Computed values

HfO2 in the orthorhombic Pbcn structure with 6.25% Al on the cation sublattice and 1.56% charge-compensating vacancies on the O sublattice, clamped to the polar phase's (111) plane at +3% biaxial strain, in its own lowest orientation, one quasi-random Hf30Al2O63 cell | HSE06 on r2SCAN+rVV10 geometries (remark: not checked against measurements) | computed energy band gap (counting any defect levels): 5.61 eV
clean Cu(100) surface, tetrakis(ethylmethylamido)hafnium adsorbed, 1.01 nm² cell, gas at 10 Pa | transition-state theory on rev-vdW-DF2//r2SCAN+rVV10 (remark: this method missed its lab check on desorption; crowded by its periodic images) | log10(equilibrium coverage) of the molecularly adsorbed species at 250 °C, as a fraction of sites and with reactions neglected: -4.2
uncharged aqueous species [CrO(O2)2(H2O)], roughly pentagonal pyramidal, singlet, ligand bound by 4 O; ligand, in any protonation state: peroxide | B3LYP-D4/C-PCM with no outer waters | largest harmonic wavenumber: 3768 cm⁻¹
amorphous InGaZnO4, In atom (neighbours O at 2.04, 2.14, 2.17 and 2.51 Å; H at 1.72 Å; nearest metal Zn at 3.09 Å; 1.72 Å from the defect) at an O vacancy holding one H (charge -1; as H on metal; the missing O was bonded to 2 In and 1 Zn; nearest metals In at 1.9 Å, Zn at 2.2 Å, In at 2.2 Å, Ga at 3.3 Å and Ga at 3.6 Å) | LAK ΔSCF on r2SCAN geometries (remark: not checked against measurements; a learned potential made the glass; it may ionize in a larger cell; metals trap two of the electrons, and in HSE06 such forms are almost never as stable as charge +1; includes a lasting rearrangement of the glass; without the cell's charged background, about 0.2 eV higher per unit of positive charge) | In 3d BE shift vs. mean In BE of the defect-free film: -0.35 eV
clean Ru(0001) surface, reaction HfCp(NMe2)3 → C11H22HfN3* + H* (by C-H scission; HfCp(NMe2)3 = (cyclopentadienyl)tris(dimethylamido)hafnium) at a full inhibitor layer of isopropanol (bound by iPrOH → C3H7O* + ½ H2; 3.8 per nm²), less one molecule per cell,, 1.57 nm² cell, gas at 10 Pa | transition-state theory on rev-vdW-DF2//r2SCAN+rVV10 (remark: not checked against measurements; an unconfirmed saddle; assumes that the H is carried off; the inhibitors move aside, over an unknown barrier; with estimated vibrations) | common logarithm of the net per-site reaction rate in s⁻¹ at 150 °C, competition from other reactions ignored: 0.5 | common logarithm of the net per-site reaction rate in s⁻¹ at 250 °C, competition from other reactions ignored: -0.9 | common logarithm of the net per-site reaction rate in s⁻¹ at 350 °C, competition from other reactions ignored: -1.9
heterobilayer with HfS2 on top of polar CuInP2S6, √3×√3 on 1×1 cells, rotated by 30°, the polar layer strained to fit, as the polar layer's dipole switches from away from HfS2 to toward it | HSE06 on r2SCAN+rVV10 geometries (remark: not checked against measurements) | VBO change (HfS2 edge minus polar-layer edge): -0.601 eV | ΔCBO (HfS2 CBM − polar-layer CBM): -0.639 eV | shift in mean atomic-site electrostatic potential of HfS2 with respect to that of the polar layer: 0.628 V
the reaction CoCl2* + H* → CoCl* + HCl* on Si-terminated CoSi2(111) | rev-vdW-DF2 (remark: this method missed its lab check; the saddle is only one stage's, and another may be higher; DFT didn't follow the whole path) | activation barrier from reactants adsorbed at infinite separation: 1.07 eV
gallium zinc oxide (amorphous, 1 Ga per 2 Zn), O atom (bonded to 2 Ga and 1 Zn; 2.34 Å from the defect) at an O vacancy (charge +2; the missing O was bonded to 4 Zn; nearest metals Zn at 2.1 Å, Zn at 2.4 Å, Zn at 2.5 Å, Zn at 2.9 Å and Ga at 3.0 Å) | HSE06 on r2SCAN geometries (remark: such values missed their lab check; a learned potential made the glass; includes a lasting rearrangement of the glass) | ¹⁷O quadrupolar coupling constant C_Q: 3.18 MHz
vacuum-separated ZrO2 (001) slab containing 6 cation planes and constructed from the nonpolar orthorhombic structure (space group Pbcn), indexed on a 5.0 × 5.6 × 5.2 Å cell, with 2 H2O taken up on each face per 28 Å² cell | r2SCAN+rVV10 (remark: not checked against measurements; the Pbcn crystal isn't quite a minimum; it may have no barrier to the lower form; only metastable) | mean Bader charge of the cations in cation layer 1, counted inward from the surface and averaged over the two faces: 2.70 e | mean Bader charge of the cations in cation layer 2, counted inward from the surface and averaged over the two faces: 2.69 e | mean Bader charge of the cations in cation layer 3, counted inward from the surface and averaged over the two faces: 2.69 e
NiSi (Pnma), Cl trapped at a vacancy of Si, Cl next to 6 Ni | r2SCAN | partial charge on chlorine from Bader analysis: -0.55 e | QTAIM atomic basin volume of Cl: 15.2 Å3
P42/nmc tetragonal Hf0.5Zr0.5O2, Ba on 6.25% of cation sites, compensating O vacancies on 3.12% of O sites, clamped to the polar phase's (111) plane at +2% biaxial strain, in its own lowest orientation, one quasi-random Hf15Zr15Ba2O62 cell | PBEsol (remark: not checked against measurements; the tetragonal cell is distorted, and is tetragonal only on average) | minimum pseudocubic lattice parameter: 5.141 Å | intermediate pseudocubic lattice parameter: 5.175 Å | maximum pseudocubic lattice parameter: 5.237 Å
OH-terminated m-HfO2(-111) (terminal OH: 2.3 nm⁻², bridging OH: 2.3 nm⁻²), N atom (in C8H25N4Sn; bonded to H, 2 C and Sn; donating an H bond to O) of reacted Sn(NMe2)4 (turned into C8H25N4Sn (with H from the slab, on Hf and O)), coverage 0.76 per nm² | PBEsol ΔSCF on r2SCAN+rVV10 geometries (remark: its lab check passed, but had no case like this; other products may be lower) | nitrogen 1s ionisation energy referred to the adsorbate-free surface's vacuum level after calibration against a single measured line: 404.78 eV